{"compound": "α-Al₂O₃", "system": "La-C pair (La_Al–C_Al), charge +2, spin 1/2, about C1 symmetry, nucleus: La with 11 O at 2.14 to 3.05 Å, part of the defect, 2.14 Å from the atom with the most spin", "method": "HSE06", "remark": "the isotropic part lacks core polarization", "isotropic part of the ¹³⁹La hyperfine tensor [MHz]": 96.2, "b(¹³⁹La) (A∥ = a_iso + 2b) [MHz]": 67.9}
{"compound": "monolayer H-WTe2 on a polar monolayer of CuInP2S6", "system": "√3×√3 on 1×1 cells, rotated by 30°, the polar layer strained to fit, the polar layer's dipole towards H-WTe2, which lies on its side with the Cu", "method": "HSE06-D3(BJ) on r²SCAN+rVV10 geometries", "remark": "not checked against measurements", "V(top vacuum) − V(bottom vacuum) [V]": 0.625}
{"compound": "wurtzite AlN", "space_group": "P6₃mc", "system": "Co-for-Al substitution (Co_Al), charge +1, spin 5/2, about C3v symmetry, nucleus: Al with 4 N at 1.88 to 1.92 Å, 3.1 Å from the atom with the most spin, mean of 3 alike", "method": "PBEsol on HSE06 geometries", "²⁷Al quadrupolar coupling constant [MHz]": 4.09, "N↑ − N↓ in the atom's Voronoi cell [electrons]": 0.016}
{"compound": "Si-Si bond cleavage in Si(SiH₃)(OH)₂-SiH₃ (a cluster model of silicon) by HF₂⁻ in aqueous solution", "system": "1 further explicit water, etchant at 1 mol/L, associative path", "method": "LC-ωPBE-D3(BJ)/SMD//B3LYP-D4", "remark": "this method missed its lab check; with so few waters the separated reactants lie too high, so the etchant seems too reactive", "ΔG(separated reactants → reactant complex) at 25 °C [kJ mol⁻¹]": 10.7, "ΔG for forming the first intermediate, an adduct, from the separate reactants at 25 °C [kJ mol⁻¹]": 31.6, "Gibbs energy change from the separated reactants to transition state 2 (Si–Si bond scission) at 25 °C [kJ mol⁻¹]": 77.1, "relative free energy of the bond-cleaved second intermediate bearing a new group on its center (25 °C, sum of isolated reactants set to zero) [kJ mol⁻¹]": 53.5, "TS3 Gibbs energy vs. free reactants (2 H transfers, 25 °C) [kJ mol⁻¹]": 56.2, "Gibbs free energy of the product complex relative to the separated reactants at 25 °C [kJ mol⁻¹]": -89.5}
{"compound": "clean (100) surface of germanium with p(2×2) ordering of buckled dimers", "system": "N atom (in C2H6N; bonded to 2 C, and to Ge of the surface) of the adsorbed product of the step Hf(NMe2)3* → Hf(NMe2)2* + NMe2* (earlier: Hf(NMe2)4 dissociates at its bond to NMe2), coverage 0.78 per nm²", "method": "HSE06 ΔSCF on r²SCAN+rVV10 geometries", "remark": "not checked against measurements; the product may have lower forms", "N 1s BE shift from N attached to 2 C and one Hf in TDMAHf vapor [eV]": -0.31}
{"compound": "amorphous In-Ga-Zn-O (In:Ga:Zn = 1:2:1)", "system": "O atom (neighbours Zn at 1.91 Å (which has 4 O), Ga at 1.94 Å (4 O), Zn at 2.14 Å (5 O), In at 2.15 Å (6 O); 3.27 Å from the defect) at an O vacancy with two H 2.4 and 2.7 Å away (charge +1; as H2; the missing O was bonded to 1 In, 1 Ga and 1 Zn; the metals nearest to the vacant site are Ga at 2.0 Å, Zn at 2.0 Å, In at 2.9 Å, Ga at 3.1 Å and Ga at 3.2 Å)", "method": "LAK on r²SCAN geometries", "remark": "a learned potential made the glass; this form is never the stable one in HSE06", "site-projected s spin magnetisation (PAW sphere) [electrons]": 0.003, "p-orbital spin population in the atom's PAW sphere [electrons]": 0.042}
{"compound": "O diffusing inward at the Si-terminated C49-TiSi₂(021) surface", "system": "axes a < c < b, 1.2 O atoms/nm², from its most stable site on the surface to that up to 2.37 Å deep", "method": "rev-vdW-DF2 + harmonic transition-state theory", "remark": "not checked against measurements; the real surface would probably be partly covered by its own adatoms; the saddle leads to a state with a displaced host atom", "lg(k/s⁻¹) at 200 °C": -15.8, "lg(k/s⁻¹) at 300 °C": -10.8, "lg(k/s⁻¹) at 400 °C": -7.3}
{"compound": "vacuum-separated HfO₂ (010) slab containing 2 cation planes and constructed from the non-centrosymmetric orthorhombic structure (space group Pca2_1)", "system": "polar axis c, in-plane lattice relaxed, with areas as cut, bare", "method": "one-shot HSE06 on r²SCAN+rVV10 orbitals and geometries", "remark": "not checked against measurements; the film left that phase as it relaxed, and what it became depends on the search; the k-mesh can miss a band edge", "VBM depth below the mean vacuum level of the two faces [eV]": 9.54, "E_vac − E_CBM averaged over both faces [eV]": 2.63, "calculated band gap (counting any surface states) [eV]": 6.91}
{"compound": "wet acid-etch step hydrolysing the In-O bond of In(OH)₂(H₂O)-OSi(OH)₃, a cluster model of In silicate, with H₃O⁺ in water", "system": "3 further explicit waters, etchant at 1 mol/L, hydrolysis", "method": "PBE0-D3(BJ)/SMD//B3LYP-D4", "remark": "this method missed its lab check; includes the metal's uptake of water; the metal may hold too few waters; forms with a further bridge, which can be much lower, were left out", "Gibbs free energy of the product complex relative to the separated reactants at 25 °C [kJ mol⁻¹]": -37.7}
{"compound": "B1 MgO", "system": "vacancy-Sc pair (V_Mg–Sc_Mg), in its lowest form at each charge", "method": "HSEsol", "remark": "the supercell may bias an open shell's anisotropy; not checked against measurements", "biaxial strain coefficient of the defect formation energy ((001) plane, tensile positive), lowest value over all orientations, charge state +1, Fermi energy at the valence-band edge [meV/%]": -78, "maximum dE_f/dε over defect orientations for biaxial tensile strain in the (001) plane, q = +1, EF at the VBM [meV/%]": -62, "strain derivative of the defect formation energy for uniaxial stress along [110] (tensile strain positive), charge state +1, EF at the VBM, minimum over defect orientations [meV/%]": -37, "max. dE_f/dε over orientations (uniaxial stress ∥ [110], tensile ε > 0, q = +1, EF = E_VBM) [meV/%]": -25}
{"compound": "gas-phase dissociative ionization e⁻ + P(SMe)3 → P(SMe)2⁺ + SMe + 2 e⁻", "method": "B2GP-PLYP-D3(BJ)//ωB97X-D3(BJ)", "remark": "not checked against measurements", "0 K thermochemical threshold energy [eV]": 9.27}
{"compound": "cubic Al₂Sc", "space_group": "Fd3̄m", "system": "freestanding (111) thin film (t = 1.53 nm), 13 atomic layers, both faces Al-terminated and cut 1.64 Å above the next Sc layer, 300 K, current along [1-21]", "method": "PBEsol on rescaled r²SCAN geometries", "remark": "not checked against measurements", "width-normalised Sharvin conductance GSh/W [G₀/nm]": 7.90, "ballistic electrical conductance divided by cross-section area [×10¹⁵ S/m²]": 0.402, "specific ballistic conductance (G/A) divided by its bulk value": 0.735, "relative conductivity σ/σ_bulk (constant-τ approximation, same τ for both)": 0.639}